detailed balance with unit sticking on optB88-vdW//rev-vdW-DF2 run on adsorbed CH₃CH₂CH₂CH₃ on the Al/Cu-terminated (001) facet of the η2 phase of CuAl (lattice parameters a > c > b) (remark: the same calculation in rev-vdW-DF2 missed its lab check on binding energies) finished: desorption rate constant at 200 °C, log10(k/s⁻¹) = 10.5, desorption rate constant at 300 °C, log10(k/s⁻¹) = 11.3, desorption rate constant at 400 °C, log10(k/s⁻¹) = 11.8